{"compound": "B2RhRuY", "space_group": "I-4m2", "method": "r2SCAN", "unscreened Drude ħω_p [eV]": 2.62, "smallest eigenvalue of the unscreened plasma frequency tensor [eV]": 1.87, "lowest plasmon energy [eV]": 14.34, "fraction of incident sunlight absorbed by an opaque specimen [%]": 51, "light transmittance τv of a 10 nm layer [%]": 33, "hyperbolic window width [eV]": 0.00}
{"compound": "Nb4Mn5Al", "space_group": "P4/mmm", "method": "r2SCAN", "unscreened Drude ħω_p [eV]": 3.52, "smallest eigenvalue of the unscreened plasma frequency tensor [eV]": 1.94, "lowest plasmon energy [eV]": 20.20, "fraction of incident sunlight absorbed by an opaque specimen [%]": 40, "light transmittance τv of a 10 nm layer [%]": 14, "hyperbolic window width [eV]": 0.00}
{"compound": "Al8Au4SiSr", "space_group": "I4/mmm", "method": "r2SCAN", "unscreened Drude ħω_p [eV]": 4.36, "smallest eigenvalue of the unscreened plasma frequency tensor [eV]": 2.77, "lowest plasmon energy [eV]": 14.94, "quasi-static Q_LSPR (−ε1/ε2) at 633 nm": 0.02, "fraction of incident sunlight absorbed by an opaque specimen [%]": 39, "light transmittance τv of a 10 nm layer [%]": 44}
{"compound": "AuCu3-type Sn3Th", "method": "r2SCAN", "unscreened Drude ħω_p [eV]": 7.37, "lowest plasmon energy [eV]": 14.69, "quasi-static Q_LSPR (−ε1/ε2) at 633 nm": 0.28, "fraction of incident sunlight absorbed by an opaque specimen [%]": 27, "light transmittance τv of a 10 nm layer [%]": 17, "average interband contribution to Im(ε) in the 800–2500 nm range": 26}
{"compound": "CaNiZn2", "space_group": "Cmcm", "method": "r2SCAN", "unscreened Drude ħω_p [eV]": 4.86, "smallest eigenvalue of the unscreened plasma frequency tensor [eV]": 3.08, "lowest plasmon energy [eV]": 11.65, "quasi-static Q_LSPR (−ε1/ε2) at 633 nm": 0.66, "fraction of incident sunlight absorbed by an opaque specimen [%]": 33, "light transmittance τv of a 10 nm layer [%]": 35}
{"compound": "LaPtGeSi2", "space_group": "I4mm", "method": "r2SCAN", "unscreened Drude ħω_p [eV]": 4.39, "smallest eigenvalue of the unscreened plasma frequency tensor [eV]": 2.68, "lowest plasmon energy [eV]": 15.96, "fraction of incident sunlight absorbed by an opaque specimen [%]": 44, "light transmittance τv of a 10 nm layer [%]": 18, "hyperbolic window width [eV]": 0.00}
{"compound": "Mn2TaAl", "space_group": "Fm-3m", "method": "r2SCAN", "unscreened Drude ħω_p [eV]": 3.93, "lowest plasmon energy [eV]": 19.44, "fraction of incident sunlight absorbed by an opaque specimen [%]": 45, "light transmittance τv of a 10 nm layer [%]": 28, "average interband contribution to Im(ε) in the 800–2500 nm range": 35}
{"compound": "CuIn2Ga8", "space_group": "P4/mmm", "method": "r2SCAN", "unscreened Drude ħω_p [eV]": 7.89, "smallest eigenvalue of the unscreened plasma frequency tensor [eV]": 5.66, "lowest plasmon energy [eV]": 13.20, "quasi-static Q_LSPR (−ε1/ε2) at 633 nm": 1.7, "fraction of incident sunlight absorbed by an opaque specimen [%]": 14, "light transmittance τv of a 10 nm layer [%]": 13}
{"compound": "Cu3Ni", "space_group": "Pmmn", "method": "r2SCAN", "unscreened Drude ħω_p [eV]": 5.84, "smallest eigenvalue of the unscreened plasma frequency tensor [eV]": 5.61, "quasi-static Q_LSPR (−ε1/ε2) at 633 nm": 0.49, "fraction of incident sunlight absorbed by an opaque specimen [%]": 32, "light transmittance τv of a 10 nm layer [%]": 24, "average interband contribution to Im(ε) in the 800–2500 nm range": 30}
{"compound": "Co2IrZr5", "space_group": "I4/mcm", "method": "r2SCAN", "unscreened Drude ħω_p [eV]": 2.48, "smallest eigenvalue of the unscreened plasma frequency tensor [eV]": 2.39, "lowest plasmon energy [eV]": 16.65, "quasi-static Q_LSPR (−ε1/ε2) at 633 nm": 0.11, "fraction of incident sunlight absorbed by an opaque specimen [%]": 38, "light transmittance τv of a 10 nm layer [%]": 20}
{"compound": "Mg3Sr5", "space_group": "P4/mmm", "method": "r2SCAN", "unscreened Drude ħω_p [eV]": 3.74, "smallest eigenvalue of the unscreened plasma frequency tensor [eV]": 3.64, "lowest plasmon energy [eV]": 8.04, "quasi-static Q_LSPR (−ε1/ε2) at 633 nm": 1.3, "fraction of incident sunlight absorbed by an opaque specimen [%]": 33, "light transmittance τv of a 10 nm layer [%]": 56}
{"compound": "Ti5Mn4Ag", "space_group": "P4/mmm", "method": "r2SCAN", "unscreened Drude ħω_p [eV]": 3.64, "smallest eigenvalue of the unscreened plasma frequency tensor [eV]": 3.30, "lowest plasmon energy [eV]": 11.23, "fraction of incident sunlight absorbed by an opaque specimen [%]": 43, "light transmittance τv of a 10 nm layer [%]": 19, "hyperbolic window width [eV]": 0.00}